According to DFT-r2SCAN, CaAuGe (P-6m2) has an energy of formation of -0.76 eV/atom.
At the DFT-HSE06 level, Rb2LiMgCl5 (P4/mmm) shows a theoretical band gap of 5.53 eV.
At the DFT-r2SCAN level, ZrNbAl (P6_3/mmc) shows a density of 6.26 g/cm³, a cohesive energy of 5.53 eV/atom and a states at Fermi level of 0.303 per eV per atom.
At the DFT-r2SCAN level, Co3NiN (Pm-3m) shows an energy of formation of 0.08 eV/atom.
According to r²SCAN+U, Al2CrF9 (P-3m1) has a net moment of 0.00 μB/atom.
At the DFT-PBE level, KCuZnP4 (Fdd2) shows a theoretical band gap of 0.00 eV.
According to DFT-PBE, HfAuGa (P-6m2) has an energy of formation of -0.51 eV/atom.
At the DFT-PBE level, TlCdBr3 (Pnma) shows a net moment of 0.00 μB/atom.
At the DFT-PBE level, Cr2VN3 (R-3m) shows a bulk modulus of 339 GPa.
At the DFT-r2SCAN level, LiCr4O2N3 (R-3m) shows an energy of formation of -1.48 eV/atom.
According to DFT-r2SCAN, LiAlSiC2 (P3m1) has a net moment of 0.00 μB/atom.
According to DFT-HSE06, CaHI (P4/nmm) has a theoretical least direct gap of 4.41 eV.